Simulation summary

r2SCAN+rVV10 gives OH adsorbed on amorphous Si3N4 with 4.3 NH2 and 4.3 NH per nm² (associative (non-dissociative) adsorption at 0.86 nm⁻²) (remark: one small patch, and a learned potential made the glass; the surface is metastable, as it has a lower form; a bond of the surface opens) a net Bader charge on the adsorbate of -0.86 e, a vacuum level shift on adsorption of 0.08 eV and a magnitude of the adsorbate's Hirshfeld spin moment of 0.00 μB.
rev-vdW-DF2 predicts that cyclo[C(CH2CH3)CH2CHCHCHCH] adsorbed on Mo(321) has a net Bader charge on the adsorbate of -0.97 e, a work function change on adsorption (one adsorbate per 1.11 nm²) of -0.74 eV and a highest harmonic wavenumber of the adsorbate of 3093 cm-1.
r2SCAN+rVV10 gives InCl3 on the clean bixbyite In2O3(111) surface (associative (non-dissociative) adsorption at 0.56 nm⁻²) a net Bader charge on the adsorbate of -0.11 e and a vacuum level shift on adsorption of 0.57 eV.
rev-vdW-DF2 predicts that CH3C(CH3)NC(CH3)(O)O adsorbed on the Cu(111) surface has a net Bader charge on the adsorbate of -1.11 e, a work function change on adsorption (one adsorbate per 0.9 nm²) of -0.72 eV and a highest harmonic wavenumber of the adsorbate of 3080 cm-1.
r2SCAN+rVV10 gives atomic F adsorbed on fluorinated MgO(111), with 13.1 bridging F per nm² (θ = 1.09 nm⁻²) (remark: the gap nearly closes, so it's sensitive to the cell and method; a bond of the surface opens) a net Bader charge on the adsorbate of -0.79 e, a vacuum level shift on adsorption of 0.92 eV and a magnitude of the adsorbate's Hirshfeld spin moment of 0.11 μB.
rev-vdW-DF2 predicts that CCHCHC adsorbed on the W(110) surface has a net Bader charge on the adsorbate of -1.97 e, a work function change on adsorption (one adsorbate per 1.14 nm²) of -0.25 eV and a highest harmonic wavenumber of the adsorbate of 3036 cm-1.
rev-vdW-DF2 gives cyclo[CH2CHCHCHCHCH] adsorbed on Mo/Si-terminated tetragonal MoSi2(110) a net Bader charge on the adsorbate of -1.38 e, a work function change on adsorption (one adsorbate per 1.25 nm²) of -0.48 eV and a highest harmonic wavenumber of the adsorbate of 3092 cm-1.
r2SCAN+rVV10 gives phenol adsorbed on α-cristobalite SiO2(101) with 2.4 OSiMe3 and 2.4 OH per nm² (associative (non-dissociative) adsorption at 0.61 nm⁻²) (remark: distant slab atoms move, so it may depend on the cell's size; one of several forms of this termination) a net Bader charge on the adsorbate of 0.01 e and a vacuum level shift on adsorption of -0.01 eV.
r2SCAN+rVV10 predicts that Sn(NMe2)4 adsorbed on Si(100)-(2×1), with one H on each dimer atom (associative (non-dissociative) adsorption at 0.85 nm⁻²) (remark: at best metastable, as a reacted form is lower in r2SCAN+rVV10) has a net Bader charge on the adsorbate of 0.00 e and a vacuum level shift on adsorption of -0.18 eV.
r2SCAN+rVV10 gives Si(nPr)(OMe)3 adsorbed on TiN(111), with a full layer of O in the places of the next N (coverage 0.68 per nm², intact) (remark: an idealized termination; a bond of the surface opens) a net Bader charge on the adsorbate of 0.17 e and a work function change on adsorption of -2.17 eV.
rev-vdW-DF2 predicts that CCHCHCHCC adsorbed on Rh(111) has a net Bader charge on the adsorbate of -0.59 e, a work function change on adsorption (one adsorbate per 1.01 nm²) of -0.75 eV and a highest harmonic wavenumber of the adsorbate of 3091 cm-1.
r2SCAN+rVV10 predicts that trifluoroacetylacetone (enol) adsorbed on bare cubic TaN(100), distorted (associative (non-dissociative) adsorption at 0.65 nm⁻²) (remark: the thin slab distorts; the surface is metastable, as it has a lower form) has a net Bader charge on the adsorbate of -1.28 e and a work function change on adsorption of 0.27 eV.
rev-vdW-DF2 predicts that Ti(N(CH3)2)2 adsorbed on Si-terminated TiSi(210) (axes b < c < a) has a net Bader charge on the adsorbate of 0.11 e, a work function change on adsorption (one adsorbate per 0.97 nm²) of -1.40 eV and a highest harmonic wavenumber of the adsorbate of 2999 cm-1.
rev-vdW-DF2 gives cyclo[C(CH2CH2)CHCHCHCHCH] adsorbed on Ru(10-15) a net Bader charge on the adsorbate of -0.44 e, a work function change on adsorption (one adsorbate per 1.35 nm²) of -0.60 eV and a highest harmonic wavenumber of the adsorbate of 3089 cm-1.
r2SCAN+rVV10 gives HfCl4 adsorption complex on hydroxylated α-Al2O3(0001) (5.1 terminal OH/nm², 5.1 bridging OH/nm²) (associative (non-dissociative) adsorption at 0.73 nm⁻²) (remark: a bond of the surface opens) a net Bader charge on the adsorbate of -0.07 e and a vacuum level shift on adsorption of 0.11 eV.
rev-vdW-DF2 predicts that SiICH2CHCH2 on the mixed cobalt/silicon-terminated CoSi2 (110) surface (remark: the surface itself rearranges) has a net Bader charge on the adsorbate of -1.01 e, a work function change on adsorption (one adsorbate per 1.21 nm²) of -0.21 eV and a highest harmonic wavenumber of the adsorbate of 2975 cm-1.